Calculated properties

Formula & Symmetry & System & Functional & Remark & Result \\
\hline
eighth intermediate in the aqueous cleavage of the Si-N bond of Si(NH2)2F-NHSiH3 (a cluster model of silicon nitride) by F⁻ & - & 6 further explicit waters, etchant at 1 mol/L, associative path; at this point: adduct & B3LYP-D4/C-PCM & - & Si-N distance (bond to the leaving group) 2.075 Å; Si-O distance (new bond) 1.673 Å; angle between the new bond and the bond to the leaving group 90 degrees \\
amorphous In-Ga-Zn oxide (In:Ga:Zn = 5:1:3) & - & O atom (bonded to 2 In and 2 Zn; 3.04 Å from the defect) at an O vacancy (charge +2; the missing O was bonded to 3 In; nearest metals In at 2.3 Å, In at 2.6 Å, In at 2.6 Å, Zn at 2.9 Å and In at 2.9 Å) & r2SCAN meta-GGA & such values missed their lab check; a learned potential made the glass & quadrupole coupling C_Q of ¹⁷O 3.34 MHz; field-gradient asymmetry η 0.35 \\
polar Pca2₁ phase of Hf0.5Zr0.5O2 with 12.5 cat.% Sb and compensating vacancies on 3.12% of O sites & - & fully relaxed, one Hf14Zr14Sb4O62 SQS, uniform shift-across (SA) switching path through Pbcm, O passing through the cation planes & r2SCAN meta-GGA & the same calculation in r2SCAN+rVV10 missed its lab check; real films switch at far lower fields & intrinsic coercive field from the path's steepest slope (forward) 17.8 MV/cm; intrinsic coercive field from the path's steepest slope (backward) 14.5 MV/cm \\
reaction Al(OH2)⁺(g) → Al⁺(g) + H2O(g) & - & - & ωB97M-V//ωB97X-D3(BJ) & not checked against measurements & dissociation energy at 0 K 1.15 eV \\
single Cu impurity atom in a borosilicate glass of composition four B to 15 Si & - & E_F = E_g/2 above the VBM & r2SCAN+rVV10 on r2SCAN geometries & not checked against measurements; the glass is a bond-switching model & most stable charge state 1 e \\
the sublimation Ti2(C6H15NSi)2(NMe2)4(s) → Ti2(C6H15NSi)2(NMe2)4(g) (C6H15NSi has SMILES CC(C)(C)[Si](C)(C)[N-2]) & - & molecular crystal, space group P21/c, 2 formula units per primitive cell & PBE0-D4//rev-vdW-DF2 & the same calculation in rev-vdW-DF2 missed its lab check on differences between like compounds & static sublimation energy (no vibrations) 120.8 kJ/mol; sublimation enthalpy at 298 K 117.7 kJ/mol; D4 dispersion part of the static sublimation energy 146.8 kJ/mol \\
Σ73 (1 1 12)[1-10] symmetric tilt grain boundary in bcc W & - & - & PBEsol + Landauer transport & the same calculation in r2SCAN missed its lab check & specific resistance 0.722 fΩ m²; mean electron reflection probability 41.0 %; Landauer conductance per area 0.5679 ×10¹⁵ S/m² \\
a-HfO2 with a surface OH coverage of 6.7 per nm² & - & reaction O-H* + Hf(NMe2)4 → O-Hf(NMe2)3* + HNMe2 (Hf(NMe2)4 = tetrakis(dimethylamido)hafnium) at a full inhibitor layer of benzenethiol (bound by PhSH + OH* → C6H5S* + H2O; 4.2 per nm²), surface cell area 1.19 nm², p = 10 Pa & transition-state theory on HSE06-D3(BJ)//r2SCAN+rVV10 & not checked against measurements; from a constrained structure, not a true saddle; one patch of a glass that a learned potential made; with estimated vibrations & log10 of the rate constant of the reaction from the adsorbed state in s⁻¹ (250 °C) -20.4 \\
gas-phase oxidative addition Cu(hfac) + Si2H6 → Cu(SiH3)2(hfac) & - & hfac: hexafluoroacetylacetonate & PBE0-D3(BJ)//ωB97X-D3(BJ) & the same calculation in ωB97M-V missed its lab check on transition metals' reaction enthalpies; the bond is only partly broken in the product & reaction enthalpy at 298 K -88.8 kJ/mol \\
Si0.5Ge0.5(100)(2×1) at 1 ML H coverage (one H on each dimer atom) & - & reaction BuSH → SBu* + H* (by S-H scission, opening one of the surface's Si-Ge bonds; BuSH = butanethiol), surface cell area 1.22 nm², p = 10 Pa & transition-state theory on r2SCAN+rVV10 & this method missed its lab check on sticking probabilities; a higher saddle may lie on the way; one random arrangement of the alloy; the product can fall back, so it assumes a further step that takes 1 s; the saddle covers only part of the step & log10 of the net rate per site in s⁻¹, ignoring competing reactions (150 °C) -11.0; log10 of the net rate per site in s⁻¹, ignoring competing reactions (250 °C) -9.1; log10 of the net rate per site in s⁻¹, ignoring competing reactions (350 °C) -8.3; log10 of the net rate per site in s⁻¹, ignoring competing reactions (450 °C) -8.9 \\
PCl3(ads) on clean Cu(111) & - & 1.14 intact molecules per nm² & r2SCAN+rVV10 & at best metastable, as a reacted form is lower in r2SCAN+rVV10 & shortest bond from adsorbate P to surface Cu 2.18 Å; largest change in P-Cl bond length on adsorption 0.008 Å \\
dried amorphous SiO2, with strained, exposed Si and 1.4 free OH per nm² & - & reaction Hf(NMe2)4 → HfC4H12N2* + C2H6N* + C2H6N* (Hf(NMe2)4 = tetrakis(dimethylamido)hafnium) at a full inhibitor layer of butanethiol (bound by BuSH → C4H9S* + H*; 0.7 per nm²), 1.45 nm² cell, gas at 10 Pa & transition-state theory on r2SCAN+rVV10 & not checked against measurements; an unconfirmed saddle; one patch of a glass that a learned potential made; the product can fall back, so it assumes a further step that takes 1 s; the slab has a lower form; with estimated vibrations & log10 of the net rate per site in s⁻¹, ignoring competing reactions (150 °C) -1.3; log10 of the net rate per site in s⁻¹, ignoring competing reactions (250 °C) -2.1; log10 of the net rate per site in s⁻¹, ignoring competing reactions (350 °C) -5.1 \\
supported Ti_3 cluster on bare ZrN(100) & - & lowest-energy structure found, unreacted with the surface & RPBE & the same calculation in r2SCAN+rVV10 missed its lab check & binding energy per atom against isolated adatoms (positive if bound) 0.70 eV; energy to detach one atom as an isolated adatom 0.97 eV; energy per atom relative to the bulk metal 1.25 eV; binding energy per atom against free atoms (positive if bound) 3.57 eV \\
gaseous MoCp(CO)(NO) & - & name: carbonyl(cyclopentadienyl)(nitrosyl)molybdenum & binary-encounter-Bethe (BEB) theory on Hartree-Fock orbitals with an ωB97M-V threshold & not checked against measurements; its ionization threshold is unsure; Hartree-Fock's electronic state may differ from DFT's & peak total electron-impact ionization cross section 21.2 Å²; electron energy at the peak of the ionization cross section 79 eV \\
the reaction Ti(N(CH3)2)3Cp(g) + 2 SiH2I2(g) → TiSi2(s) + CpH(g) + 3 CH3NCH2(g) + H2(g) + 4 HI(g) & - & - & ωB97M(2) with measured sublimation enthalpies and rev-vdW-DF2's formation energy of the solid & the same calculation in ωB97M-V missed its lab check & reaction enthalpy at 298 K 5.97 eV \\
*C2H2 + *O → *CHC + *OH on Ru(0001) & - & - & optB88-vdW//rev-vdW-DF2 & the same calculation in rev-vdW-DF2 missed its lab check & activation barrier from the separately adsorbed reactants 1.88 eV \\
Sc(acac)3 adsorbed on Sc/Si-terminated ScSi(010) (axes c < a < b) & - & acac: acetylacetonate & rev-vdW-DF2 & the program warned about an electronic state & longest C-O bond length within the adsorbate 1.41 Å \\
BN & F-43m & Mo on B's site, charge +1, 2 unpaired electrons, no free-carrier scattering, 1e20 defects/cm³ & PBEsol (partly with r2SCAN force constants) + T-matrix and Boltzmann transport & the same calculation in r2SCAN missed its lab check on dopants that give free carriers; the defect's scattering is probably a little low; leaves out scattering by the defect's spin or reorientation; from a small supercell, whose images affect the defect strongly & lattice thermal conductivity at 200 K 388 W/(m K); lattice thermal conductivity at 400 K 303 W/(m K); lattice thermal conductivity at 600 K 261 W/(m K) \\
sublimation Al2(C4H7O2)2(Et)4(s) → Al2(C4H7O2)2(Et)4(g) (C4H7O2 has SMILES CC(=O)C(C)[O-]) & - & molecular crystal, P-1, Z = 2 (primitive cell), ordered model of the disordered structure & r2SCAN+rVV10//rev-vdW-DF2 & the same calculation in rev-vdW-DF2 missed its lab check on differences between like compounds & static sublimation energy (no vibrations) 157.0 kJ/mol; sublimation enthalpy at 298 K (estimated as the static energy minus 2RT) 152.1 kJ/mol \\
the gas-phase reaction TiBr4 + NH3 → TiBr3(NH2) + HBr & - & - & PBE0-D3(BJ) & - & magnitude of the transition state's imaginary frequency 324 cm-1; N-H distance in the transition state (breaking bond) 1.242 Å; Ti-Br distance in the transition state (breaking bond) 3.737 Å; Br-H distance in the transition state (forming bond) 1.723 Å; Ti-N distance in the transition state (forming bond) 1.970 Å \\
C2H2 adsorbed on Al-terminated Al3Ta(110) & - & - & detailed balance with unit sticking on optB88-vdW//rev-vdW-DF2 & the same calculation in rev-vdW-DF2 missed its lab check on binding energies & log10 of the desorption rate constant in s⁻¹ (200 °C) -1.1; log10 of the desorption rate constant in s⁻¹ (300 °C) 2.0; log10 of the desorption rate constant in s⁻¹ (400 °C) 4.2 \\
Pt_Al in CoAl(110) (top surface layer, Al/Co-terminated) & - & - & BEEF-vdW on rescaled rev-vdW-DF2 geometries & the same calculation in rev-vdW-DF2 missed its lab check on pure metals; reference state: run without spin, though it may be magnetic & segregation energy (from the like site 4.1 Å deep, negative if this site is favored) -0.84 eV \\
the aqueous cleavage of the Sn-O bond of Sn(OH)3-OSn(OH)2CH3 (a cluster model of a tin-oxo resist) by HF & - & 3 further explicit waters, etchant at 1 mol/L, a path on which the metal first binds the new group & ωB97M-V/SMD//B3LYP-D4 & this method missed its lab check; rough, as its top isn't a saddle; the metal has fewer neighbors than in many solids, so may react far more easily than its film; the metal may hold too few waters; ωB97M-V's barriers on metals are below measured ones; forms with a further bridge, which can be much lower, were left out & Gibbs energy barrier at 25 °C (largest rise from the reactants or any minimum reached first) 38.1 kJ/mol; log10 of the Eyring rate per bond in s⁻¹ (25 °C, 1 mol/L of etchant) 6.1 \\
adsorbate-free Si0.25Ge0.75(001)-(2×1) & - & reaction BH3(g) → BH2* + H* (dissociative adsorption) at the two atoms of one dimer (bare Si and bare Si), slab model with a 2.51 nm² lateral cell & HSE06-D3(BJ)//r2SCAN+rVV10 & r2SCAN+rVV10 missed its lab check on barriers; one random arrangement of the alloy & activation barrier (from the adsorbed state) 0.10 eV; transition-state energy (relative to the separated reactants) -2.02 eV; reverse barrier 0.01 eV \\